First-principles data

formula & space group & method & remark & average DOS within approximately ±0.2 eV of the Fermi level [states/eV per atom] & mean Fermi speed [10⁵ m/s] \\
\hline
BaSr2Mg & Fm-3m & LDA+SOC & doubtful & 1.042 & 2.750 \\